Computed values

HSE06+D3 run on monoclinic Ag2ZnP2S6 (space group C2/c, no. 15) finished: volume per atom = 19.6 Å3/atom
HSE06 run on monoclinic Sr11PbV24O72 (space group Pm, no. 6) finished: computed band gap Eg = 3.80 eV